Calculations on a defect pair of substitutional boron on the magnesium site and substitutional boron on the magnesium site (B_Mg–B_Mg) in rocksalt magnesium oxide (in the q = 0 charge state) with DFT (r2SCAN) (remark: such values missed their lab check, which had only other elements; the frozen core may make Mg's shifts 10 to 20% too large) yield an initial-state Mg 2p BE shift vs. the perfect crystal (avg. of 2 atoms, 2.7 Å from defect center) of -0.15 eV and an initial-state Mg 2p BE shift vs. the perfect crystal (avg. of 2 atoms, 3.3 Å from defect center) of -0.17 eV.